## gaseous ZrF3, name: zirconium trifluoride
ωB97M-V//ωB97X-D3(BJ) results
Zr 4d share of the orbital emptied by vertical ionization: 61 %
Zr 5s share of the orbital emptied by vertical ionization: 33 %
root-mean-square radius of the orbital emptied by vertical ionization: 1.6 Å

## bare (111) face of copper, reaction Ru(dmbd)(CO)3 → Ru(dmbd)(CO)2* + CO* (Ru(dmbd)(CO)3 = tricarbonyl(2,3-dimethylbutadiene)ruthenium) at a full inhibitor layer of ethanol (bound by EtOH → C2H5O* + ½ H2; 4.7 per nm²), supercell area of 1.48 nm²
r2SCAN+rVV10 results
remark: not checked against measurements; from a constrained structure, not a true saddle; the inhibitors move aside, over an unknown barrier
transition-state energy (relative to the separated reactants): 0.55 eV
activation barrier (from the adsorbed state): 1.03 eV

## gaseous W(NH2)3, name: triamidotungsten
ωB97M-V//ωB97X-D3(BJ) results
remark: a ground state's spin is unsure
change in the cation's energy on relaxing from the neutral's geometry: -1.29 eV

## one palladium atom on an unsupported hexagonal BN monolayer with a 21.8° tilt boundary of five- and seven-membered rings, with N-N bonds, adsorbed from above
r2SCAN+rVV10 results
Bader charge of Pd: 0.06 e
Hirshfeld moment of Pd: 0.00 μB
net spin moment: 0 μB
shortest Pd-N distance: 2.11 Å
shortest Pd-B distance: 2.38 Å

## Pt on Se's site in free-standing monolayer 2H-MoSe2
HSE06 results
remark: a hybrid suits the metal reservoir poorly; not checked against measurements
formation energy when neutral (from fcc Pt and solid Se): 2.71 eV

## amorphous In-Ga-Zn oxide (In:Ga:Zn = 3:1:2), In atom (bonded to 5 O at 2.09 to 2.23 Å), defect-free, quenched sample 1
HSE06 on r2SCAN geometries results
remark: such values missed their lab check, which had only other elements; a learned potential made the glass
quadrupole coupling C_Q of ¹¹⁵In: 290 MHz

## O vacancy near the HfO$_{2}$/SiO$_{2}$/Si$_{0.75}$Ge$_{0.25}$(001) interface (Si$_{0.75}$Ge$_{0.25}$ strained to Si), 2.6 Å into the amorphous SiO2 from interface 1, the upper (001) face of Si0.75Ge0.25 against SiO2, total charge +1, reaction: among the atoms of Si-H-Si, a step that breaks Si-H and forms O-H
HISS results
remark: one path at one site in one model; a more direct path may be much lower; not checked against measurements
forward barrier: 2.91 eV
reverse barrier: 1.59 eV

## carbon (C) in Fd$\bar{3}$m, complex formed by hydrogen in an interstitial position and interstitial carbon, charge +1, Cs symmetry, local vibrational mode: the 3rd highest of 6 found about its light atoms, a bend or wag of H across its bond to C
r2SCAN results
share of the mode's kinetic energy (on the defect's H): 0.51
share of the mode's kinetic energy (on the defect's C): 0.27
share of the mode's kinetic energy (on a C 1.30 Å from the defect's C): 0.20
angle of the motion from a ⟨100⟩ direction (for the defect's H): 13 degrees

## amorphous In2O3, In atom (neighbours O at 2.09, 2.14, 2.19, 2.19 and 2.64 Å; H at 1.85 Å; nearest metal In at 3.12 Å; 1.85 Å from the defect) at an O vacancy holding one H (charge +1; as H on metal; the missing O was bonded to 3 In; nearest metals In at 1.6 Å, In at 2.2 Å, In at 2.4 Å, In at 3.1 Å and In at 3.8 Å)
r2SCAN ΔSCF results
remark: not checked against measurements; a learned potential made the glass; includes a lasting rearrangement of the glass; without the cell's charged background, about 0.2 eV higher per unit of positive charge
core-level In 3d binding-energy shift (relative to its element's mean in the defect-free film): 0.23 eV

## beta-Si3N4 in P63/m, Os on Si's site, net spin 2 μB at charge -4 and 1 μB at charge -5, in a metastable form at charge -5
HSE06 results
remark: one charge is never the lowest (negative U); the spin is unsure; an unsure charge correction
mass-weighted displacement ΔQ between the charge states (-4/-5): 3.62 amu^½ Å
largest displacement of an atom between the charge states (-4/-5): 0.48 Å

## Pca2₁ Hf$_{0.5}$Zr$_{0.5}$O$_{2}$ with 6.25% Y on cation sites, compensated by vacancies on 1.56% of O sites, (001) film, biaxial strain ε = -1%, one quasi-random cation arrangement in a Hf$_{15}$Zr$_{15}$Y$_{2}$O$_{63}$ cell
r2SCAN+rVV10 results
volume per cation site: 33.41 Å³
mean polar displacement of the anions from their fluorite sites: 0.278 Å
mean in-plane stress (positive if tensile): -4.7 GPa

## (111) TB in NiSi (MnP structure)
r2SCAN results
remark: not checked against measurements
grain boundary energy: 0.748 J/m²
excess volume per area: 0.21 Å

## gas-phase dissociative ionization e⁻ + SbMe2(NCO) → SbMe2 + NCO⁺ + 2 e⁻
CCSD(T)//ωB97X-D3(BJ) results
remark: not checked against measurements
thermochemical threshold energy at 0 K: 15.24 eV

## Ir adatom on a free-standing 1H-TaS$_{2}$ monolayer containing a single top-layer S vacancy, adsorbed from above
rev-vdW-DF2 results
Bader charge of Ir: -0.73 e
Hirshfeld moment of Ir: 0.00 μB
net spin moment: 0 μB
shortest Ir-Ta distance: 2.48 Å

## amorphous SiO$_{2}$ with a monoclinic HfO$_{2}$(001) overlayer, Hf atom (bonded to 7 O at 2.04 to 2.25 Å; 6.2 Å into the monoclinic HfO2 from the interface) in a stack
HSE06 results
remark: one small model of the interface
intrinsic-atomic-orbital (IAO) charge of Hf (ground state): 1.55 e

## the gas-phase dissociative ionization e⁻ + GeCl2Br → GeCl2 + Br⁺ + 2 e⁻
B2GP-PLYP-D3(BJ)//ωB97X-D3(BJ) results
remark: not checked against measurements
thermochemical threshold energy at 0 K: 13.06 eV